Computed values

Q: What does r2SCAN meta-GGA give for the (100) surface plane of AlAsIn$_{2}$N$_{2}$ (space group Imm2) (5.5 Å film)?
A: The mean nearest-neighbour (NN) spacing is 2.031 angstrom, the extent of the slab's atomic coordinates along the surface normal is 4.582 angstrom and the minimum interatomic distance is 1.786 angstrom.

Task: estimate the DFT (PBEsol) result for a (101)-oriented slab of cadmium monoxide (about 10 Å thick, with Zn for the outermost Cd).
Answer: mean nearest-neighbour (NN) spacing 2.021 angstrom, vertical height h between the lowest and highest atoms 8.232 angstrom and separation between a replacement atom and the closest atom in the rest of the thin film 1.821 angstrom

Q: What does r2SCAN meta-GGA give for the (11-20) surface of KTlAu2Te2 (space group P-3m1) (9.3 Å film)?
A: The mean nearest-neighbour (NN) spacing is 2.834 angstrom, the extent of the slab's atomic coordinates along the surface normal is 7.620 angstrom and the minimum interatomic distance is 2.585 angstrom.

Q: What does HSE06 hybrid DFT give for the (100) surface plane of Al$_{4}$InN$_{5}$ (space group I$\bar{4}$) (3.5 Å film)?
A: The mean nearest-neighbour (NN) spacing is 1.809 angstrom, the extent of the slab's atomic coordinates along the surface normal is 2.660 angstrom and the minimum interatomic distance is 1.730 angstrom.

Q: What does HSE06 hybrid DFT give for the (11$\bar{2}$0) surface plane of Cd$_{2}$HgSe$_{5}$Zn$_{2}$ (space group R3m) (6.3 Å film)?
A: The mean nearest-neighbour (NN) spacing is 2.516 angstrom, the extent of the slab's atomic coordinates along the surface normal is 4.758 angstrom and the minimum interatomic distance is 2.395 angstrom.

Task: estimate the r2SCAN meta-GGA result for the (10$\bar{1}$1) surface plane of GaIn$_{2}$Sr$_{4}$ (space group R$\bar{3}$m) (4.8 Å film).
Answer: mean nearest-neighbour (NN) spacing 3.269 angstrom, extent of the slab's atomic coordinates along the surface normal 3.772 angstrom and minimum interatomic distance 3.241 angstrom

Q: What does r2SCAN meta-GGA give for the (11$\bar{2}$0) surface plane of mitrofanovite Pt$_{3}$Te$_{4}$ (4.0 Å film)?
A: The mean nearest-neighbour (NN) spacing is 2.528 angstrom, the extent of the slab's atomic coordinates along the surface normal is 2.175 angstrom and the minimum interatomic distance is 2.498 angstrom.

Task: estimate the r2SCAN meta-GGA result for the (101) surface plane of Al$_{5}$Ni$_{4}$Ta (space group P4/mmm) (11.2 Å film).
Answer: mean nearest-neighbour (NN) spacing 2.462 angstrom, extent of the slab's atomic coordinates along the surface normal 10.43 angstrom and minimum interatomic distance 2.350 angstrom

Task: estimate the HSE06 hybrid DFT result for the (010) surface of BaScCuSe3 (space group P21/m) (6.0 Å film).
Answer: mean nearest-neighbour (NN) spacing 2.568 angstrom, extent of the slab's atomic coordinates along the surface normal 5.181 angstrom and minimum interatomic distance 2.351 angstrom

Q: What does HSE06 hybrid DFT give for the (11-20) surface of KBiSe2 (space group R3m) (8.4 Å film)?
A: The mean nearest-neighbour (NN) spacing is 2.816 angstrom, the extent of the slab's atomic coordinates along the surface normal is 6.824 angstrom and the minimum interatomic distance is 2.663 angstrom.

Task: estimate the r2SCAN meta-GGA result for the (110) surface of Zr2ZnIn (space group Pmmm) (7.4 Å film).
Answer: mean nearest-neighbour (NN) spacing 2.964 angstrom, extent of the slab's atomic coordinates along the surface normal 5.472 angstrom and minimum interatomic distance 2.921 angstrom

Q: What does r2SCAN meta-GGA give for the (10$\bar{1}$0) surface plane of Ba$_{2}$S$_{3}$Y (space group P$\bar{3}$m1) (14.4 Å film)?
A: The mean nearest-neighbour (NN) spacing is 2.907 angstrom, the extent of the slab's atomic coordinates along the surface normal is 13.54 angstrom and the minimum interatomic distance is 2.656 angstrom.